Computed values

compound; case; functional; remark; local s spin magnetization inside the PAW sphere [electrons]; p-projected spin density integrated over the atomic PAW sphere [electrons]
am-InGaZnO4; "O atom (neighbours Ga at 1.83 Å (which has 3 O), Zn at 1.91 Å (4 O), Zn at 1.97 Å (4 O); 3.16 Å from the defect) at an O vacancy holding one H (charge 0; as H on metal; the missing O was bonded to 1 Ga and 2 Zn; nearest metals Ga at 1.9 Å, Zn at 1.9 Å, Zn at 2.2 Å, Zn at 3.4 Å and Ga at 3.8 Å)"; r2SCAN; "a learned potential made the glass; it may ionize in a larger cell; this form is never the stable one in HSE06"; 0.009; 0.044